Simulation summary

crystal, symmetry, system, theory, remark, highest-frequency Γ mode without LO–TO splitting [cm^-1]
Ca5S4Se, #12, -, PBEsol, without LO-TO splitting, 276
Rb4KH5, #166, -, r2SCAN, without LO-TO splitting, 756
L12 TiAl3, #221, -0.5% [110] uniaxial strain, r2SCAN, without LO-TO splitting, 364
ZrRhPdAu, #47, -1.6% [010] uniaxial strain, r2SCAN, without LO-TO splitting, 197
Pb4Cd2S3Se3, #12, +1.5% [010] uniaxial strain, PET-OMat-S (machine-learned potential), without LO-TO splitting, 198
CsCuS, Cmcm, -, MACE-MPA-0 (machine-learned potential), without LO-TO splitting, 388
Ti2Sn3S4Se6, P3m1, -, rVV10, without LO-TO splitting, 317
Ga4AlBN6, R3, at 6 GPa, r2SCAN, without LO-TO splitting, 826
Ag2SiSe2Te, #36, -, PBEsol, without LO-TO splitting, 424
InAlBP3, #8, -, PBEsol+D3, without LO-TO splitting, 703
Ti2IrAg, P4/mmm, on the lattice of Sc2IrAg, HSE06, without LO-TO splitting, 246
PtTe5, #10, under +3.38% shear between [010] and [100], HSE06, without LO-TO splitting, 174
Cd3ZnTe4, #38, "under uniaxial strain of +3% in the [100] direction, other dimensions fixed", HSE06, without LO-TO splitting, 155
InGaSe2I2, Cm, -, rVV10, without LO-TO splitting, 238
fluorite-type PtGa2, #225, "under uniaxial strain of +2% in the [001] direction, other dimensions fixed", HSE06, without LO-TO splitting, 163
LiAu2SbS4, #82, at the lattice parameters of LiAg2SbS4, PBEsol, without LO-TO splitting, 348
W4S5Se3, P3m1, -, r2SCAN+D3(BJ), without LO-TO splitting, 436
B2 AuMg, Pm-3m, +1.5% biaxial strain in the (001) plane, r2SCAN, without LO-TO splitting, 197
PbSn, Pmna, -, PBEsol, without LO-TO splitting, 175
Pb2STe, #166, under 2 GPa, rVV10, without LO-TO splitting, 171
CdTl4Sb4Te, R3m, on the lattice of CdTl4Sb4Se, PET-MAD-S 1.6 (machine-learned potential), without LO-TO splitting, 171
AuAl, #191, -, HSE06, without LO-TO splitting, 314
Zn3Al, #221, -, PET-OMat-S (machine-learned potential), without LO-TO splitting, 219
CdRh2In, #225, -, r2SCAN, without LO-TO splitting, 189